{"formula": "orthorhombic bismuth vanadium selenide (BiVSe₄)", "sg": "Cmmm", "case": "using the BiNbSe₄ cell parameters", "xc": "DFT (PBEsol)", "net magnetization [μB/atom]": 0.06}